LAK gives SrYAgSSe<sub>2</sub> in Cmcm, no. 63 a theoretical band gap of 2.00 eV.